Simulation summary

| formula | space group | theory | ratio of absorption cross-section to particle volume for a small sphere suspended in water at wavelengths of 400 to 700 nm [μm²/μm³] | ratio of absorption cross-section to particle volume for a small sphere suspended in water at wavelengths of 700 to 1350 nm [μm²/μm³] |
|---|---|---|---|---|
| intermetallic TiRh₂Pt₅ | Pbam, #55 | DFT (r2SCAN) | 8.2 | 2.4 |
| intermetallic MgZn₃ | Pmmn, #59 | DFT (r2SCAN) | 7.1 | 2.7 |
| La₂YScP₄ (lanthanum yttrium scandium phosphide) | P2/m, #10 | DFT (r2SCAN) | 11 | 4.5 |
| intermetallic Y₂Rh₄In₃ | Cmce, #64 | DFT (r2SCAN) | 18 | 5.0 |
| BaGe₂ (barium germanide) | P-3m1, #164 | DFT (r2SCAN) | 11 | 3.5 |
| Ta12W | R-3m | DFT (r2SCAN) | 11 | 3.1 |
| Ca₂MgScS₄ (calcium magnesium scandium sulfide) | P2/m, #10 | DFT (r2SCAN) | 4.3 | 21 |
| intermetallic In₅Al | Cm, #8 | DFT (r2SCAN) | 4.2 | 1.2 |
| intermetallic TiNb₂ | C2/m, #12 | DFT (r2SCAN) | 14 | 3.5 |
| intermetallic CaY₂Pd | P4/mmm, #123 | DFT (r2SCAN) | 42 | 7.1 |
| Ba2Zn3Si | Fmmm | DFT (r2SCAN) | 25 | 7.2 |
| Y₂Pd₄InSi₃ (yttrium palladium indium silicide) | P-4m2, #115 | DFT (r2SCAN) | 26 | 6.8 |